Calculated properties

N_i in cubic ordered Ga0.75Al0.25P in No. 215 (alloy with ordered site occupancies) was studied in DFT (r2SCAN), where its shortest N–P bond length, q = +2 equals 1.64 angstrom, its shortest N–P bond length, q = 0 equals 1.64 angstrom and its shortest N–P bond length, q = -1 equals 1.68 angstrom.